Calculated properties

Crystal; Space group; Case; Theory; Remark; Result
WTiSi2C4; P3m1; (11-20) surface, 4.7 Å film; rev-vdW-DF2; -; average DOS within approximately ±0.2 eV of the Fermi level 0.178 states/eV per atom
tetragonal Sc4SrZn5; P4/mmm; -; r²SCAN+SOC; -; average DOS within approximately ±0.2 eV of the Fermi level 0.704 states/eV per atom
Ti2Nb3Ru5; C2/m; -; HSEsol; -; average DOS within approximately ±0.2 eV of the Fermi level 0.468 states/eV per atom
tetragonal NbO4Sr2; I4/mmm; -; DFT (LDA); -; average DOS within approximately ±0.2 eV of the Fermi level 0.410 states/eV per atom
CSb2Ti4; -; (001)-oriented slab, thickness ≈ 14 Å, indices referred to the ordered cell, Hf substituted for the outermost Ti; DFT-HSE06; -; average DOS within approximately ±0.2 eV of the Fermi level 0.417 states/eV per atom
rhombohedral S2Sc3; R-3m; -; optB86b-vdW; -; average DOS within approximately ±0.2 eV of the Fermi level 0.961 states/eV per atom
AgAs2Sc; -; (101)-oriented slab, ~11 Å thick, indexed on the ordered crystal's axes; vdW-DF-C09; -; average DOS within approximately ±0.2 eV of the Fermi level 0.416 states/eV per atom
rhombohedral Cu2Mg4Y; R-3m; -; DFT (LDA); -; average DOS within approximately ±0.2 eV of the Fermi level 0.340 states/eV per atom
monoclinic Mo3S4Se4Ta; Pm; nanosheet, 2 ML; r²SCAN+SOC; -; average DOS within approximately ±0.2 eV of the Fermi level 0.265 states/eV per atom
hexagonal BPTa2(11-20); P63/mmc; t_film = 6.6 Å; r²SCAN+SOC; -; average DOS within approximately ±0.2 eV of the Fermi level 0.472 states/eV per atom
Rh4InSn6; I-42m; (001) surface, 9.7 Å film; DFT-r2SCAN; doubtful; average DOS within approximately ±0.2 eV of the Fermi level 0.437 states/eV per atom
tetragonal IrN2Sr2(001); I4/mmm; t_film = 12.4 Å; DFT-r2SCAN; -; average DOS within approximately ±0.2 eV of the Fermi level 0.691 states/eV per atom
Al2InNi3; -; (110)-oriented slab, thickness ≈ 8 Å, indices referred to the ordered cell, Ga substituted for the outermost Al; r²SCAN-L; -; average DOS within approximately ±0.2 eV of the Fermi level 0.519 states/eV per atom
Sr2MgZn; R3m; -; DFT (LDA); -; "average DOS within approximately ±0.2 eV of the Fermi level 1.073 states/eV per atom; mean Fermi speed 3.615 10⁵ m/s"
Fe3Pt2Pd; P4/mmm; -; PBEsol+SOC; -; "average DOS within approximately ±0.2 eV of the Fermi level 0.664 states/eV per atom; largest local magnetic moment (spin contribution) 2.865 μ_B; maximum absolute local orbital moment 0.061 μ_B"
Mn3Fe; P63/mmc; (10-11) surface, 11.5 Å film; DFT (LDA); -; average DOS within approximately ±0.2 eV of the Fermi level 1.355 states/eV per atom
Al3MoTi2; -; (100)-oriented slab, thickness ≈ 8 Å, indices referred to the ordered cell, Ge substituted for the outermost Al; TM; -; average DOS within approximately ±0.2 eV of the Fermi level 0.652 states/eV per atom
trigonal AlSi2Y(10-11); P-3m1; t_film = 16.9 Å; DFT-HSE06; -; average DOS within approximately ±0.2 eV of the Fermi level 0.241 states/eV per atom
orthorhombic Ir2Si(001); Pnma; t_film = 11.5 Å; N12; -; average DOS within approximately ±0.2 eV of the Fermi level 0.656 states/eV per atom
hexagonal CoNi2Pd(11-20); P-6m2; t_film = 7.7 Å; BEEF-vdW; -; "average DOS within approximately ±0.2 eV of the Fermi level 1.312 states/eV per atom; spin polarization ratio near the Fermi energy -74.00 %; largest local magnetic moment (spin contribution) 1.954 μ_B"
trigonal BaPd2Sb2Zr; P-3m1; -; DFT-HSE06; -; average DOS within approximately ±0.2 eV of the Fermi level 0.317 states/eV per atom
tetragonal ordered Ta2W2.5Mo0.5(110); P4/mmm; t_film = 6.8 Å; DFT-HSE06; -; average DOS within approximately ±0.2 eV of the Fermi level 0.739 states/eV per atom
tetragonal Co2Ge2Pd; P4/mbm; -; DFT-r2SCAN; -; average DOS within approximately ±0.2 eV of the Fermi level 0.546 states/eV per atom
hexagonal BaGaPd2(10-10); P63/mmc; t_film = 7.6 Å; mBEEF; doubtful; average DOS within approximately ±0.2 eV of the Fermi level 0.675 states/eV per atom
Al2CoTi; -; (11-20)-oriented slab, thickness ≈ 8 Å, indices referred to the ordered cell, Cu substituted for the outermost Al; DFT-r2SCAN; doubtful: the run may have ended in a false, metastable or unconverged electronic or spin state; "average DOS within approximately ±0.2 eV of the Fermi level 0.676 states/eV per atom; spin polarization ratio near the Fermi energy -5.26 %; largest local magnetic moment (spin contribution) 1.791 μ_B"
YAu2; I4/mmm; (001) surface, 8.9 Å film; DFT (LDA); -; average DOS within approximately ±0.2 eV of the Fermi level 0.785 states/eV per atom
rhombohedral Fe6V7(10-11); R-3m; t_film = 8.0 Å; DFT-r2SCAN; doubtful; "average DOS within approximately ±0.2 eV of the Fermi level 0.918 states/eV per atom; spin polarization ratio near the Fermi energy 2.51 %; largest local magnetic moment (spin contribution) 3.097 μ_B"
Pd2Au3In2; C2/m; (001) surface, 13.2 Å film; DFT-r2SCAN; doubtful; average DOS within approximately ±0.2 eV of the Fermi level 0.307 states/eV per atom
L21 AlHfPd2(110); -; t_film = 4.5 Å; DFT-PBEsol; -; average DOS within approximately ±0.2 eV of the Fermi level 0.957 states/eV per atom
monoclinic MoNbS6V; Cm; nanosheet, 2 ML; optB88-vdW; -; average DOS within approximately ±0.2 eV of the Fermi level 0.400 states/eV per atom
tetragonal InNi2Np2(100); P4/mbm; t_film = 3.5 Å; DFT-PBEsol; not the ground state; "average DOS within approximately ±0.2 eV of the Fermi level 3.616 states/eV per atom; spin polarization ratio near the Fermi energy 84.43 %"
trigonal AsS2Y3; P-3m1; -; DFT-PBEsol; -; "average DOS within approximately ±0.2 eV of the Fermi level 0.365 states/eV per atom; Hill shear modulus 54.53 GPa; Hill Young's modulus E_H 137.3 GPa; C11 163.3 GPa; C12 50.72 GPa; C13 70.81 GPa"